{"formula": "diamond cubic Si", "sg": "Fd-3m", "case": "interstitial Tc, charge 0, spin 1/2, about D2d symmetry, nucleus: Si with 4 Si at 2.35 to 2.36 Å, 8.17 Å from the atom with the most spin, mean of 8 alike", "xc": "DD-PBE0 on HSE06 geometries", "remark": "sensitive to the k-mesh; the isotropic part lacks core polarization", "isotropic ²⁹Si hyperfine coupling a [MHz]": -3.92, "axial ²⁹Si hyperfine coupling b (A∥ = a + 2b) [MHz]": -0.33}